DFT results

Compound, Space group, Functional, Result
Sr₃Co₂Ge₇, "Cmmm, No. 65", r²SCAN, states at the Fermi level per eV per atom of its element (Sr 4d) 0.27; states at the Fermi level per eV per atom of its element (Co 3d) 1.06; states at the Fermi level per eV per atom of its element (Ge 4s) 0.064; states at the Fermi level per eV per atom of its element (Ge 4p) 0.39
Ca3Ni2Ga2, Pbcm, r²SCAN, states at the Fermi level per eV per atom of its element (Ca 3d) 0.29; states at the Fermi level per eV per atom of its element (Ni 3d) 0.45; states at the Fermi level per eV per atom of its element (Ga 4s) 0.019; states at the Fermi level per eV per atom of its element (Ga 4p) 0.77
BiIn4SnSe8, R3m, r2SCAN+rVV10, states at the Fermi level per eV per atom of its element (Bi 6s) 0.001; states at the Fermi level per eV per atom of its element (Bi 6p) 0.020; states at the Fermi level per eV per atom of its element (In 5s) 0.21; states at the Fermi level per eV per atom of its element (In 5p) 0.089; states at the Fermi level per eV per atom of its element (Sn 5s) 0.017; states at the Fermi level per eV per atom of its element (Sn 5p) 0.15
SrCa2Zn2Si2, R-3m, r2SCAN+rVV10, states at the Fermi level per eV per atom of its element (Sr 4d) 0.28; states at the Fermi level per eV per atom of its element (Ca 3d) 0.41; states at the Fermi level per eV per atom of its element (Zn 3d) 0.006; states at the Fermi level per eV per atom of its element (Si 3p) 0.14
Ca2AgGa4Al3, P-4m2, r²SCAN, states at the Fermi level per eV per atom of its element (Ca 3d) 0.21; states at the Fermi level per eV per atom of its element (Ag 4d) 0.062; states at the Fermi level per eV per atom of its element (Ga 4s) 0.043; states at the Fermi level per eV per atom of its element (Ga 4p) 0.25; states at the Fermi level per eV per atom of its element (Al 3p) 0.14
SrMg₉Al₂, "I4₁/amd, No. 141", r²SCAN, states at the Fermi level per eV per atom of its element (Sr 4d) 0.98; states at the Fermi level per eV per atom of its element (Al 3p) 0.36
NiRh₃, "I4/mmm, No. 139", r²SCAN, states at the Fermi level per eV per atom of its element (Ni 3d) 1.17; states at the Fermi level per eV per atom of its element (Rh 4d) 0.94
Pd6AlSn2, P-62m, r²SCAN, states at the Fermi level per eV per atom of its element (Pd 4d) 0.20; states at the Fermi level per eV per atom of its element (Al 3p) 0.31; states at the Fermi level per eV per atom of its element (Sn 5s) 0.084; states at the Fermi level per eV per atom of its element (Sn 5p) 0.40
Eu₃PbN, "Pm3̄m, No. 221", r2SCAN+rVV10, states at the Fermi level per eV per atom of its element (Eu 5d) 0.31; states at the Fermi level per eV per atom of its element (Eu 4f) 2.58; states at the Fermi level per eV per atom of its element (Pb 6s) 0.003; states at the Fermi level per eV per atom of its element (Pb 6p) 0.35; states at the Fermi level per eV per atom of its element (N 2p) 0.27
Ba₃Mg₂Au₄In₂, "P3̄m1, No. 164", r²SCAN, states at the Fermi level per eV per atom of its element (Ba 5d) 0.70; states at the Fermi level per eV per atom of its element (Au 5d) 0.070; states at the Fermi level per eV per atom of its element (In 5s) 0.042; states at the Fermi level per eV per atom of its element (In 5p) 1.31
Y₃MnTe, "P2₁/m, No. 11", r2SCAN+rVV10, states at the Fermi level per eV per atom of its element (Y 4d) 0.85; states at the Fermi level per eV per atom of its element (Mn 3d) 0.44; states at the Fermi level per eV per atom of its element (Te 5s) 0.013; states at the Fermi level per eV per atom of its element (Te 5p) 0.074
SrSc₄Te₆, "Cmcm, No. 63", r2SCAN+rVV10, states at the Fermi level per eV per atom of its element (Sr 4d) 0.085; states at the Fermi level per eV per atom of its element (Sc 3d) 1.14; states at the Fermi level per eV per atom of its element (Te 5s) 0.004; states at the Fermi level per eV per atom of its element (Te 5p) 0.069
FeRh2Cu, P4/mmm, r²SCAN, states at the Fermi level per eV per atom of its element (Fe 3d) 0.30; states at the Fermi level per eV per atom of its element (Rh 4d) 0.87; states at the Fermi level per eV per atom of its element (Cu 3d) 0.50
Nb₂Ru₅GaSi₂, "P4/mbm, No. 127", r²SCAN, states at the Fermi level per eV per atom of its element (Nb 4d) 0.62; states at the Fermi level per eV per atom of its element (Ru 4d) 0.27; states at the Fermi level per eV per atom of its element (Ga 4s) 0.007; states at the Fermi level per eV per atom of its element (Ga 4p) 0.036; states at the Fermi level per eV per atom of its element (Si 3p) 0.053
V₆FeCo, "Pm3̄, No. 200", r²SCAN, states at the Fermi level per eV per atom of its element (V 3d) 0.60; states at the Fermi level per eV per atom of its element (Fe 3d) 0.57; states at the Fermi level per eV per atom of its element (Co 3d) 0.55
NiPtCuGa, "F4̄3m, No. 216", r²SCAN, states at the Fermi level per eV per atom of its element (Ni 3d) 0.92; states at the Fermi level per eV per atom of its element (Pt 5d) 0.38; states at the Fermi level per eV per atom of its element (Cu 3d) 0.12; states at the Fermi level per eV per atom of its element (Ga 4s) 0.048; states at the Fermi level per eV per atom of its element (Ga 4p) 0.37
TaNb₃Mn₈, "P1, No. 1", r²SCAN, states at the Fermi level per eV per atom of its element (Ta 5d) 0.76; states at the Fermi level per eV per atom of its element (Nb 4d) 0.86; states at the Fermi level per eV per atom of its element (Mn 3d) 0.64
NdSbTe, "P4/nmm, No. 129", r2SCAN+rVV10, states at the Fermi level per eV per atom of its element (Nd 5d) 0.054; states at the Fermi level per eV per atom of its element (Sb 5s) 0.025; states at the Fermi level per eV per atom of its element (Sb 5p) 0.18; states at the Fermi level per eV per atom of its element (Te 5s) 0.006; states at the Fermi level per eV per atom of its element (Te 5p) 0.27
NiZn2Al, Pmmn, r²SCAN, states at the Fermi level per eV per atom of its element (Ni 3d) 0.39; states at the Fermi level per eV per atom of its element (Zn 3d) 0.011; states at the Fermi level per eV per atom of its element (Al 3p) 0.36
Y₅Si₂Bi₂, "Cmce, No. 64", r2SCAN+rVV10, states at the Fermi level per eV per atom of its element (Y 4d) 0.93; states at the Fermi level per eV per atom of its element (Si 3p) 0.069; states at the Fermi level per eV per atom of its element (Bi 6s) 0.007; states at the Fermi level per eV per atom of its element (Bi 6p) 0.067
Ti5Rh6Al, Immm, r²SCAN, states at the Fermi level per eV per atom of its element (Ti 3d) 0.95; states at the Fermi level per eV per atom of its element (Rh 4d) 0.30; states at the Fermi level per eV per atom of its element (Al 3p) 0.42
La₂MnNi₃As₄, "P4̄m2, No. 115", r²SCAN, states at the Fermi level per eV per atom of its element (La 5d) 0.23; states at the Fermi level per eV per atom of its element (La 4f) 0.075; states at the Fermi level per eV per atom of its element (Mn 3d) 0.41; states at the Fermi level per eV per atom of its element (Ni 3d) 0.52; states at the Fermi level per eV per atom of its element (As 4s) 0.033; states at the Fermi level per eV per atom of its element (As 4p) 0.23
Ni₂CuAgN, "P4/mmm, No. 123", r²SCAN, states at the Fermi level per eV per atom of its element (Ni 3d) 0.84; states at the Fermi level per eV per atom of its element (Cu 3d) 0.074; states at the Fermi level per eV per atom of its element (Ag 4d) 0.024; states at the Fermi level per eV per atom of its element (N 2p) 0.40
HfGa₇, "Fm3̄m, No. 225", r²SCAN, states at the Fermi level per eV per atom of its element (Hf 5d) 0.59; states at the Fermi level per eV per atom of its element (Ga 4s) 0.091; states at the Fermi level per eV per atom of its element (Ga 4p) 0.24